DFT results

compound  space group  case  method  result
CuScS2  P3m1  -  DFT-r2SCAN  D_calc 3.95 g/cm³; energy above the lowest-energy combination of other phases -32 meV atom⁻¹
CeHf₃N₄  I4/mmm  -  DFT-r2SCAN  D_calc 12.02 g/cm³; energy above the lowest-energy combination of other phases 159 meV atom⁻¹; cohesive energy 7.01 eV per atom; N(EF) 0.52 per eV per atom
BaBiAlS4  P21/c  compare: mixture  DFT-PBEsol  band gap calculated with the PBEsol functional 1.78 eV
CsTaB₂O₆  C2/m  -  DFT-r2SCAN  D_calc 4.92 g/cm³; energy above the lowest-energy combination of other phases 50 meV atom⁻¹; cohesive energy 6.55 eV per atom
Na₃FeO₂  Fmmm  -  DFT-r2SCAN  D_calc 2.49 g/cm³; energy above the lowest-energy combination of other phases 88 meV atom⁻¹; cohesive energy 3.50 eV per atom
Pb₄GeTe₅  R3̄m  -  r2SCAN+rVV10  magnetization M 0.00 μB per atom
ScTaBe2B2  P-3m1  -  DFT-r2SCAN  bulk modulus B0 177 GPa
Sr2Bi2Fe4O11  Amm2  -  DFT-r2SCAN  average volume per atom 13.1 A^3/atom
Cs₂KOsO₆  C2/m  -  DFT-r2SCAN  D_calc 5.20 g/cm³; energy above the lowest-energy combination of other phases 14 meV atom⁻¹; cohesive energy 4.20 eV per atom
NdPt2Pb  P63/mmc  -  DFT-r2SCAN  average volume per atom 22.1 A^3/atom
K₂MnF₆  P6₃mc  -  r2SCAN+U  calculated direct gap Eg^dir 4.08 eV
MgZr3  Pm-3m  -  DFT-r2SCAN  magnetization M 0.00 μB per atom
LaRh4In4  I4/mmm  -  DFT-r2SCAN  formation energy from the elements -0.56 eV per atom
Li4TiO4  Fmm2  -  r2SCANh  average volume per atom 10.0 A^3/atom
TaNiB  P6̄2m  -  DFT-r2SCAN  D_calc 12.73 g/cm³; energy above the lowest-energy combination of other phases 72 meV atom⁻¹; cohesive energy 6.87 eV per atom; N(EF) 0.27 per eV per atom
PtGaI7  P-1  -  r2SCAN+D4  formation energy from the elements -0.31 eV per atom